{"formula": "CoMn", "sg": "#123", "xc": "PBEsol", "remark": "not the ground state", "near-EF spin polarization [%]": 27.53}